Task: estimate the B2GP-PLYP-D3(BJ)//ωB97X-D3(BJ) result for the gas-phase dissociative electron attachment e⁻ + TiCpMe3 → TiCpMe2 + CH3⁻ (remark: not checked against measurements).
Answer: thermodynamic threshold (T = 0 K) 2.52 eV

Task: estimate the scalar-relativistic MP2 result for the He–O pair (neutral atoms, isolated) (lowest electronic state found, relative to the separate atoms) (remark: not checked against measurements).
Answer: interatomic potential energy U(r) at r = 1.2 Å 2.732 eV, interatomic potential energy U(r) at r = 1.3 Å 2.437 eV, interatomic potential energy U(r) at r = 1.4 Å 1.667 eV, interatomic potential energy U(r) at r = 1.5 Å 1.128 eV, interatomic potential energy U(r) at r = 1.6 Å 0.756 eV and interatomic potential energy U(r) at r = 1.8 Å 0.329 eV

Task: estimate the DFT (r2SCAN) result for brittle cleavage parallel to the (10$\bar{1}$1) crystallographic plane of Ru (No. 194) (cut between atomic planes 1.71 Å apart).
Answer: unrelaxed E$_{sep}$ (opening δ = 0.15 Å) 0.213 J/m^2, unrelaxed E$_{sep}$ (opening δ = 0.3 Å) 0.721 J/m^2, unrelaxed E$_{sep}$ (opening δ = 0.45 Å) 1.367 J/m^2, unrelaxed E$_{sep}$ (opening δ = 0.52 Å) 1.686 J/m^2, unrelaxed E$_{sep}$ (opening δ = 0.6 Å) 2.050 J/m^2 and unrelaxed E$_{sep}$ (opening δ = 0.8 Å) 2.923 J/m^2

Q: What does HSE06 (partly with r²SCAN force constants) + T-matrix and Boltzmann transport give for germanium substituting for gallium (Ge$_{Ga}$) in β-Ga$_2$O$_3$ (No. 12) (tetrahedral Ga site, charge +1, no free-carrier scattering, 1e20 defects/cm³, averaged over directions) (remark: the same calculation in r2SCAN missed its lab check on dopants that give free carriers; the defect's scattering is probably a little low)?
A: The κ$_{lat}$(200 K) is 26.1 W/mK, the κ$_{lat}$(400 K) is 11.4 W/mK and the κ$_{lat}$(600 K) is 7.42 W/mK.